When TaNbO4 (No. 113) is calculated with r2SCAN+rVV10, the theoretical energy gap is 0.00 eV.
As measured, BN (F-43m) has a formation enthalpy of -266.8 kJ/mol (cubic (c-BN), 298 K, fluorine combustion calorimetry). We ran rev-vdW-DF2 on boron nitride (No. 216) and found that its formation enthalpy is -1.37 eV atom⁻¹.